Computed values

DFT (PBE) gives AlIn3Sb2As2 (Cmm2) an enthalpy of formation of -0.20 eV/atom.